DFT results

compound, space group, system, method, result, experiment
CoCl3, No. 12, "2D sheet, 2-layer slab", HISS, calculated smallest direct gap 4.107 eV; hole mass (harmonic mean over directions) 1.031 m_e, -
K2TiBr4I2, No. 12, "(001)-oriented surface, 6.2 Å slab", r²SCAN, calculated smallest direct gap 1.482 eV, -
trirutile ZnTa2O6, -, "(100)-oriented surface, 9.5 Å slab", HSE06, calculated smallest direct gap 5.091 eV, bulk ZnTa2O6 (Pbcn): band gap 4.36 eV
Ca2CrN3, No. 2, "(100)-oriented surface, 9.4 Å slab", HSE06, calculated smallest direct gap 2.105 eV, -
LaCuS2, No. 156, "(11-20)-oriented surface, 6.1 Å slab", LDA, calculated smallest direct gap 1.495 eV, -
TaAsO5, -, "(100) film, about 10 Å thick (on the ordered crystal's own axes)", r²SCAN, calculated smallest direct gap 2.824 eV, -
Ga2Al2NP3, No. 8, "(010)-oriented surface, 9.1 Å slab", HSE06, calculated smallest direct gap 1.845 eV, -
MgHg2Zn2Se5, No. 119, "(100)-oriented surface, 6.2 Å slab", HISS, calculated smallest direct gap 2.328 eV, -
BiCoO3, No. 62, "(100)-oriented surface, 10.9 Å slab", HSE06, calculated smallest direct gap 1.835 eV, -
AgZnGaTe3, Cm, "(010) surface, 8.7 Å film", PBEsol, calculated smallest direct gap 1.258 eV, -
MgZn2Te3, No. 36, "(110)-oriented surface, 12.8 Å slab", HISS, calculated smallest direct gap 3.238 eV, -
ZrPt2Se5Te, No. 8, "2D sheet, number of layers: 1", HSE06+D3, calculated smallest direct gap 1.500 eV, -